Computed values

tetragonal Y2Ir4Ge3Si [P-4m2, no. 115], neutral iridium vacancy (site 3 of 3), 30-atom cell; r2SCAN; electronic density of states near the Fermi level (within about 0.4 eV): 0.394 states/eV per atom
monoclinic La4GeBiTe2 [P2/m, no. 10]; PBEsol; electronic density of states near the Fermi level (within about 0.4 eV): 0.352 states/eV per atom
monoclinic PtPd2Ni5Si4 [Pm, no. 6], gallium substituting for silicon (next to 5 Ni, 2 Pd and 2 Pt), 1 in 8; SOGGA11; electronic density of states near the Fermi level (within about 0.4 eV): 0.309 states/eV per atom
NbCuAl2 [P4/mmm], Pd substituting for Cu, 1 in 8; r2SCAN; electronic density of states near the Fermi level (within about 0.4 eV): 0.301 states/eV per atom
hexagonal MoNi7 [P-6m2, no. 187], neutral nickel vacancy (site 1 of 3), 24-atom cell; LDA; electronic density of states near the Fermi level (within about 0.4 eV): 1.368 states/eV per atom
hexagonal HfTaPd6 [P6_3/mmc, no. 194]; HISS; electronic density of states near the Fermi level (within about 0.4 eV): 0.211 states/eV per atom
Ta2WMoS8 [P3m1], neutral W-on-Ta antisite (site 1 of 2), 48-atom cell; HSE06+D3(BJ); electronic density of states near the Fermi level (within about 0.4 eV): 0.238 states/eV per atom
Ti2W3C2N3 [P3m1], S substituting for C (next to 6 W), 1 in 8; r2SCAN; electronic density of states near the Fermi level (within about 0.4 eV): 0.370 states/eV per atom; spin polarisation near the Fermi level: -8.13 %; net spin magnetisation per cell: 4.861 μ_B; largest local spin magnetic moment μ_spin: 0.398 μ_B
tetragonal In3S4 [I4_1/amd, no. 141], zirconium substituting for indium (6-fold site), 1 in 12; r2SCAN; electronic density of states near the Fermi level (within about 0.4 eV): 0.382 states/eV per atom
hexagonal La4Zn3Si5 [P-6m2, no. 187], silver substituting for zinc (site 1 of 2), 1 in 9; r2SCAN; electronic density of states near the Fermi level (within about 0.4 eV): 0.437 states/eV per atom
hexagonal BaMg2 [P6_3/mmc, no. 194], strontium substituting for barium, 1 in 12; mBEEF; electronic density of states near the Fermi level (within about 0.4 eV): 0.752 states/eV per atom
monoclinic TiAgAl5 [Cm, no. 8]; HSEsol; electronic density of states near the Fermi level (within about 0.4 eV): 0.342 states/eV per atom
cubic TiNi5 [F-43m, no. 216]; HSE06; electronic density of states near the Fermi level (within about 0.4 eV): 0.571 states/eV per atom; Hill shear modulus: 97.88 GPa; Hill-averaged Young's modulus: 253.9 GPa; C11: 328.6 GPa; C12: 148.6 GPa; C44: 103.5 GPa
orthorhombic ScTi5Co6 [Immm, no. 71], neutral cobalt on the titanium site (site 2 of 3), 24-atom cell; r2SCAN; electronic density of states near the Fermi level (within about 0.4 eV): 0.480 states/eV per atom; spin polarisation near the Fermi level: 54.85 %; net spin magnetisation per cell: 11.12 μ_B; largest local spin magnetic moment μ_spin: 2.033 μ_B
Sc2VIr5B2 [P4/mbm]; r2SCAN; electronic density of states near the Fermi level (within about 0.4 eV): 0.334 states/eV per atom; spin polarisation near the Fermi level: 51.18 %; largest local spin magnetic moment μ_spin: 1.194 μ_B
PtPd2Te4Se2 [Cm]; optB86b-vdW (remark: doubtful: the average over energy may be far from the value at the Fermi level itself, and can even change the other way); electronic density of states near the Fermi level (within about 0.4 eV): 0.417 states/eV per atom
cubic TaCo2Cu [Fm-3m, no. 225], niobium substituting for tantalum, 1 in 8; r2SCAN; electronic density of states near the Fermi level (within about 0.4 eV): 0.444 states/eV per atom
orthorhombic NiZn6 [Cmcm, no. 63]; PBEsol; electronic density of states near the Fermi level (within about 0.4 eV): 0.270 states/eV per atom
WP2 [Cmc21], Au substituting for W, 1 in 12; HSEsol; electronic density of states near the Fermi level (within about 0.4 eV): 0.125 states/eV per atom
alpha-tin(II) oxide, germanium substituting for tin, 1 in 16; AM05; electronic density of states near the Fermi level (within about 0.4 eV): 0.056 states/eV per atom
kusachiite (bismuth cuprate), platinum substituting for bismuth, 1 in 8; PBEsol (remark: not the ground state; doubtful); electronic density of states near the Fermi level (within about 0.4 eV): 0.222 states/eV per atom; spin polarisation near the Fermi level: -36.75 %; net spin magnetisation per cell: 3 μ_B
Hf4Ti3CN6 [R3m]; r2SCAN+rVV10; electronic density of states near the Fermi level (within about 0.4 eV): 0.335 states/eV per atom
monoclinic BaNiSiGe [Pm, no. 6]; r2SCAN; electronic density of states near the Fermi level (within about 0.4 eV): 0.561 states/eV per atom
ZrRu2Sn [Fm-3m], neutral Ru-on-Sn antisite, 32-atom cell; PBEsol (remark: doubtful: the average over energy may be far from the value at the Fermi level itself, and can even change the other way); electronic density of states near the Fermi level (within about 0.4 eV): 0.410 states/eV per atom
tetragonal Pd2Ni2GeSi [P4mm, no. 99], neutral germanium on the palladium site (next to 4 Ge, 4 Ni, 4 Pd and 1 Si), 24-atom cell; r2SCAN; electronic density of states near the Fermi level (within about 0.4 eV): 0.340 states/eV per atom
monoclinic Hf4Ta2Al3C3 [C2/c, no. 15], neutral aluminum vacancy (8-fold site), 24-atom cell; PBEsol; electronic density of states near the Fermi level (within about 0.4 eV): 0.460 states/eV per atom
tetragonal Ti3Cu [P4/mmm, no. 123], neutral copper on the titanium site (next to 4 Cu and 8 Ti), 32-atom cell; BEEF-vdW (remark: doubtful: the average over energy may be far from the value at the Fermi level itself, and can even change the other way); electronic density of states near the Fermi level (within about 0.4 eV): 1.087 states/eV per atom
cubic Ti4As3 [I-43d, no. 220], gallium substituting for arsenic, 1 in 12; TPSS; electronic density of states near the Fermi level (within about 0.4 eV): 0.745 states/eV per atom
MgCu4Sn-type MgLaNi4, cadmium substituting for magnesium, 1 in 4; SCAN; electronic density of states near the Fermi level (within about 0.4 eV): 0.803 states/eV per atom
Co3Ag3Cu [R3m], Au substituting for Ag (site 2 of 3), 16.7% Au; SOGGA11; electronic density of states near the Fermi level (within about 0.4 eV): 0.851 states/eV per atom; spin polarisation near the Fermi level: -60.84 %; net spin magnetisation per cell: 9.791 μ_B; largest local spin magnetic moment μ_spin: 1.689 μ_B
tetragonal Sc2NiIn [P4/mmm, no. 123], neutral native scandium interstitial, 32-atom cell; SOGGA11; electronic density of states near the Fermi level (within about 0.4 eV): 0.679 states/eV per atom
Ag2Sn [P-62m]; vdW-DF2; electronic density of states near the Fermi level (within about 0.4 eV): 0.314 states/eV per atom